Within r2SCAN + spin-orbit coupling, TaMnGa in Imma, orthorhombic is found to have a magnetic anisotropy constant K of 5.40 MJ/m³ and a magnetic anisotropy ΔE of 1.5 meV per magnetic atom. CrMnFe6 in R-3m was studied in r2SCAN + spin-orbit coupling, where its magnetic anisotropy constant K equals -0.39 MJ/m³ and its magnetic anisotropy ΔE equals -0.029 meV per magnetic atom. Cr2TiS4 in C2/m, monoclinic was studied in r2SCAN + spin-orbit coupling, where its magnetic anisotropy constant K equals 0.017 MJ/m³, its magnetic anisotropy ΔE equals 0.0044 meV per magnetic atom, its magnetic anisotropy field H_K equals 0.058 T, its magnetic hardness parameter κ equals 0.20 and its upper bound on (BH)_max equals 32 kJ/m³. Within r2SCAN + spin-orbit coupling, LiV(PO4)F (lithium vanadium fluorophosphate) in P-1, triclinic is found to have a magnetic anisotropy constant K of 0.025 MJ/m³ and a magnetic anisotropy ΔE of 0.013 meV per magnetic atom. Mn2Pd9In in P4/mmm, tetragonal was studied in r2SCAN + spin-orbit coupling, where its magnetic anisotropy constant K equals 0.089 MJ/m³ and its magnetic anisotropy ΔE equals 0.051 meV per magnetic atom. CoPt4 in I4/mmm was studied in r2SCAN + spin-orbit coupling, where its magnetic anisotropy constant K equals -0.25 MJ/m³ and its magnetic anisotropy ΔE equals -0.11 meV per magnetic atom. Within r2SCAN + spin-orbit coupling, YCo6Si4 in P-6m2, hexagonal is found to have a magnetic anisotropy constant K of -0.15 MJ/m³ and a magnetic anisotropy ΔE of -0.042 meV per magnetic atom. Within r2SCAN + spin-orbit coupling, Fe14GaSi in P4/mmm, tetragonal is found to have a magnetic anisotropy constant K of -1.08 MJ/m³ and a magnetic anisotropy ΔE of -0.092 meV per magnetic atom. V2RuIr in Cmcm, orthorhombic was studied in r2SCAN + spin-orbit coupling, where its magnetic anisotropy constant K equals 0.14 MJ/m³ and its magnetic anisotropy ΔE equals 0.023 meV per magnetic atom. Within r2SCAN + spin-orbit coupling, Rh2VSi in I4/mmm, tetragonal is found to have a magnetic anisotropy constant K of -0.064 MJ/m³ and a magnetic anisotropy ΔE of -0.021 meV per magnetic atom. Within r2SCAN + spin-orbit coupling, CaLaCrTiO6 in Pc, monoclinic is found to have a magnetic anisotropy constant K of 0.0098 MJ/m³ and a magnetic anisotropy ΔE of 0.0071 meV per magnetic atom. CoNi14Rh in Amm2 was studied in r2SCAN + spin-orbit coupling, where its magnetic anisotropy constant K equals 0.38 MJ/m³, its magnetic anisotropy ΔE equals 0.027 meV per magnetic atom and its magnetic anisotropy field H_K equals 1.1 T. Within r2SCAN + spin-orbit coupling, MnNi4Ga in C2/m, monoclinic is found to have a magnetic anisotropy constant K of 0.57 MJ/m³ and a magnetic anisotropy ΔE of 0.24 meV per magnetic atom. MnCuP in Pnma, orthorhombic was studied in r2SCAN + spin-orbit coupling, where its magnetic anisotropy constant K equals 0.25 MJ/m³ and its magnetic anisotropy ΔE equals 0.063 meV per magnetic atom. Within r2SCAN + spin-orbit coupling, Cu2CoGa in P4/mmm, tetragonal is found to have a magnetic anisotropy constant K of 0.74 MJ/m³, a magnetic anisotropy ΔE of 0.22 meV per magnetic atom, a magnetic anisotropy field H_K of 4.5 T, a magnetic hardness parameter κ of 2.33 and an upper bound on (BH)_max of 34 kJ/m³. Within r2SCAN + spin-orbit coupling, MnCoP2 in Pmc21, orthorhombic is found to have a magnetic anisotropy constant K of 0.47 MJ/m³ and a magnetic anisotropy ΔE of 0.14 meV per magnetic atom. Within r2SCAN + spin-orbit coupling, Mg7Mn in P-6m2 is found to have a magnetic anisotropy constant K of 0.013 MJ/m³, a magnetic anisotropy ΔE of 0.014 meV per magnetic atom, a magnetic anisotropy field H_K of 0.11 T and a magnetic hardness parameter κ of 0.44. Within r2SCAN + spin-orbit coupling, MnPdZn2 in I4/mmm, tetragonal is found to have a magnetic anisotropy constant K of 0.14 MJ/m³ and a magnetic anisotropy ΔE of 0.051 meV per magnetic atom. Within r2SCAN + spin-orbit coupling, Sc3VNi12 in P4/mmm is found to have a magnetic anisotropy constant K of 0.045 MJ/m³ and a magnetic anisotropy ΔE of 0.011 meV per magnetic atom. Mn2P (dimanganese phosphide) in P4/nmm, tetragonal was studied in r2SCAN + spin-orbit coupling, where its magnetic anisotropy constant K equals -0.50 MJ/m³ and its magnetic anisotropy ΔE equals -0.059 meV per magnetic atom. CrCo2Ir in Cmcm, orthorhombic was studied in r2SCAN + spin-orbit coupling, where its magnetic anisotropy constant K equals 0.69 MJ/m³, its magnetic anisotropy ΔE equals 0.070 meV per magnetic atom, its magnetic anisotropy field H_K equals 7.6 T, its magnetic hardness parameter κ equals 4.05 and its upper bound on (BH)_max equals 11 kJ/m³. Cr4GaSnN2 in P-6m2, hexagonal was studied in r2SCAN + spin-orbit coupling, where its magnetic anisotropy constant K equals 0.021 MJ/m³ and its magnetic anisotropy ΔE equals 0.0033 meV per magnetic atom. Within r2SCAN + spin-orbit coupling, Ca2NiIr in R3m is found to have a magnetic anisotropy constant K of -1.47 MJ/m³ and a magnetic anisotropy ΔE of -0.48 meV per magnetic atom. Within r2SCAN + spin-orbit coupling, La3Co4Ga4 in I-43m, cubic is found to have a magnetic anisotropy constant K of 0.11 MJ/m³ and a magnetic anisotropy ΔE of 0.035 meV per magnetic atom. Cr2FeB2 in P4/mbm was studied in r2SCAN + spin-orbit coupling, where its magnetic anisotropy constant K equals 0.19 MJ/m³ and its magnetic anisotropy ΔE equals 0.052 meV per magnetic atom. FeClF6 in P21 was studied in r2SCAN + spin-orbit coupling, where its magnetic anisotropy constant K equals 0.015 MJ/m³. Within r2SCAN + spin-orbit coupling, Cs2EuI4 in I4/mmm, tetragonal is found to have a magnetic anisotropy constant K of 0.087 MJ/m³ and a magnetic anisotropy ΔE of 0.20 meV per magnetic atom. Within r2SCAN + spin-orbit coupling, VCr2Rh9 in P4/mmm, tetragonal is found to have a magnetic anisotropy constant K of -0.22 MJ/m³ and a magnetic anisotropy ΔE of -0.074 meV per magnetic atom. V8Mn in I4/mmm, tetragonal was studied in r2SCAN + spin-orbit coupling, where its magnetic anisotropy constant K equals 0.0066 MJ/m³, its magnetic anisotropy ΔE equals 0.0048 meV per magnetic atom and its spin magnetization equals 0.15 T. Within r2SCAN + spin-orbit coupling, FeNiZn2 in P4/mmm, tetragonal is found to have a magnetic anisotropy constant K of 0.67 MJ/m³, a magnetic anisotropy ΔE of 0.20 meV per magnetic atom, a magnetic anisotropy field H_K of 2.8 T, a magnetic hardness parameter κ of 1.51 and an upper bound on (BH)_max of 73 kJ/m³. Fe2CoSi in Pmmm, orthorhombic was studied in r2SCAN + spin-orbit coupling, where its magnetic anisotropy constant K equals 0.0014 MJ/m³ and its magnetic anisotropy ΔE equals 0.0001 meV per magnetic atom. Within r2SCAN + spin-orbit coupling, MnVS4 in P2/m, monoclinic is found to have a magnetic anisotropy constant K of 0.0020 MJ/m³ and a magnetic anisotropy ΔE of 0.0007 meV per magnetic atom.